First-principles data

We ran BEEF-vdW on rescaled rev-vdW-DF2 geometries on subsurface interstitial H under the Ru(10-11) surface (the most weakly bound atom of an adsorbed layer of 15.1 H atoms/nm² (10 per cell), with the others left on the surface, most stable site up to 2.15 Å deep) (remark: the same calculation in rev-vdW-DF2 missed its lab check on pure metals) and found that its E − E(H on surface) is 0.79 eV.
We ran RPBE on rescaled rev-vdW-DF2 geometries on H_i in the subsurface of the TiN(100) face (H coverage 9.8 atoms/nm² (7 per cell), most weakly bound atom at its most stable subsurface site within 2.15 Å of the surface, the rest staying adsorbed) (remark: the same calculation in rev-vdW-DF2 missed its lab check on pure metals; metastable, as a structure with two adatoms bonded lies lower; reference state: metastable, as a structure with two adatoms bonded lies lower) and found that its E − E(H on surface) is 0.72 eV.